| formula | space group | method | free-carrier plasma frequency [eV] | rms electron group velocity at EF [×10⁵ m/s] | resistivity–mean free path product (ρλ) [×10⁻¹⁶ Ω m²] | min. plasma freq. [eV] | largest intraband plasma frequency [eV] | ρ × λ (best axis) [×10⁻¹⁶ Ω m²] |
|---|---|---|---|---|---|---|---|---|
| tetragonal TiGaAl2 | P4/mmm | r²SCAN | 6.02 | 6.20 | 9.39 | 6.01 | 6.06 | 9.19 |